Computed values

Task: estimate the r²SCAN+rVV10 result for SrO2 in I4/mmm.
Answer: D_calc 4.83 g cm⁻³, formation energy with respect to competing phases -112 meV per atom and E_coh 4.71 eV/atom
In the lab, it shows a density of 4.78 g/cm³.

Q: What does r²SCAN+rVV10 give for CsInB2N2 in P-6m2 (remark: the magnetic order is undecided)?
A: The net spin moment is 0.00 Bohr magnetons per atom.

Task: estimate the DFT (r2SCAN) result for NbCoSn in F-43m.
Answer: D_calc 8.62 g cm⁻³, formation energy with respect to competing phases -157 meV per atom and E_coh 5.11 eV/atom
In the lab, it shows a density of 8.51 g/cm³ (half-Heusler, polycrystal, 99.86% dense, spark plasma sintered, Archimedes).

Task: estimate the hybrid DFT (HSE06) result for Ge in P6122.
Answer: calculated lowest direct bandgap 2.01 eV

Q: What does DFT (r2SCAN) give for the (100) surface of CaZr3N3H in Pm-3m?
A: The surface energy γ is 1.11 J m⁻².

Q: What does DFT (r2SCAN) give for ZnO in Immm?
A: The calculated bandgap is 1.02 eV.
As measured, ZnO (hexagonal) has a band gap of 3.2 eV (300 K, direct).

Task: estimate the the study of doping limits (r²SCAN, against HSE06's band edges) result for Cu4GeS4 in P21/c.
Answer: depth of the n-type pinning level below the bottom of the conduction band 0.74 eV and p-type dopability limit above the valence band edge -0.22 eV

Q: What does DFT (r2SCAN) give for TlTiTaO5 in Pnma?
A: The formation energy from the elements is -2.76 eV/atom.

Q: What does HSE06+D3 give for Na7AsS2 in Cmcm?
A: The calculated bandgap is 1.87 eV.

Task: estimate the DFT (r2SCAN) result for RuSbAs in Pmn21.
Answer: net spin moment 0.00 Bohr magnetons per atom

Q: What does r²SCAN+rVV10 give for ZnAu3O4 in R-3m?
A: The formation energy from the elements is -0.38 eV/atom.

Q: What does GW (G0W0@r²SCAN) give for La8PdTa6WO32 in P1 (start: r²SCAN)?
A: The calculated bandgap is 2.36 eV.

Task: estimate the r²SCAN+rVV10 result for GdLu2Al5O12 in I4122.
Answer: formation energy from the elements -3.60 eV/atom

Q: What does DFT (r2SCAN) give for NaCa2Hf5Al6C10 in P-3m1?
A: The D_calc is 6.34 g cm⁻³, the formation energy with respect to competing phases is 59 meV per atom, the E_coh is 6.19 eV/atom and the DOS at the Fermi level is 0.09 per eV per atom.

Q: What does DFT (r2SCAN) give for V6CN in C2/c?
A: The volume per atom is 11.5 A^3/atom.

Task: estimate the DFT (r2SCAN) result for Co2SnGe in P21/c.
Answer: maximum on-site magnetic moment 1.14 Bohr magnetons, magnetic polarization J 0.00 T and energetic preference for ferromagnetism over the lowest-lying alternative ordering -36 meV per magnetic atom

Q: What does hybrid DFT (HSE06) give for Zr4Ni4SnGe3 in P-43m?
A: The calculated bandgap is 0.75 eV.

Task: estimate the DFT (r2SCAN) result for the La2AcNi6B6C3 (116) surface in I4/mmm (ISPIN = 1).
Answer: surface energy γ 1.20 J m⁻²

Task: estimate the DFT (r2SCAN) result for NaZnAl13Te20 in P1.
Answer: elastic shear modulus 15 GPa and Young's modulus E 37 GPa

Q: What does DFT (r2SCAN) give for Zr6GeTa2O18 in C2/c?
A: The D_calc is 6.45 g cm⁻³, the formation energy with respect to competing phases is 26 meV per atom and the E_coh is 7.26 eV/atom.

Q: What does DFT (r2SCAN) give for ScHf4O9(OH) in Pca21?
A: The calculated bandgap is 4.39 eV.

Q: What does DFT (r2SCAN) give for LuZn8Co15S32 in R3m?
A: The formation energy from the elements is -0.66 eV/atom.

Q: What does r²SCAN+rVV10 give for CdZn2Be2S5 in P1?
A: The D_calc is 3.87 g cm⁻³, the formation energy with respect to competing phases is 27 meV per atom and the E_coh is 3.79 eV/atom.

Q: What does r²SCAN+rVV10 give for MgCdGe2As4 in I-4?
A: The B0 is 63 GPa.

Task: estimate the r²SCAN+rVV10 result for Mg5N3 in Cmcm.
Answer: elastic shear modulus 65 GPa and Young's modulus E 159 GPa

Q: What does r²SCAN+U give for Cm2MoO6 in C2/c?
A: The B0 is 110 GPa.

Q: What does the study of adsorption in BEEF-vdW (on RPBE's structures) give for the Pt33Te31 (0001) surface in R3m (slab: large)?
A: The Bayesian error estimate for the OH adsorption energy (BEEF-vdW) is 0.20 eV, the Bayesian error estimate for the OOH adsorption energy (BEEF-vdW) is 0.38 eV and the Bayesian error estimate σ for the difference in OH and OOH adsorption energies (BEEF-vdW) is 0.20 eV.

Task: estimate the DFT (r2SCAN) result for CsB3C2N2 in P-6.
Answer: formation energy from the elements -0.79 eV/atom

Q: What does QSGW with the vertex give for BaHgTe2 in I4/mcm?
A: The quasiparticle band gap from QSGW including vertex corrections is 1.33 eV and the minimum vertical gap Eg,dir at the vertex-corrected QSGW level is 1.61 eV.

Task: estimate the r²SCAN+rVV10 result for InBrF2 in Cc.
Answer: volume per atom 18.5 A^3/atom

Q: What does DD-r²SCANH with spin-orbit coupling give for NaSbSe2 in Fd-3m?
A: The calculated bandgap is 1.56 eV.
Experimentally, NaSbSe2 (Fm-3m) has a band gap of 1.3 eV (298 K, approximate).

Task: estimate the hybrid DFT (HSE06) result for CaO2 in Pa-3.
Answer: calculated lowest direct bandgap 5.83 eV, D_calc 3.01 g cm⁻³ and formation energy with respect to competing phases 58 meV per atom
When CaO2 (I4/mmm) is measured, the density is 3.23 g/cm³.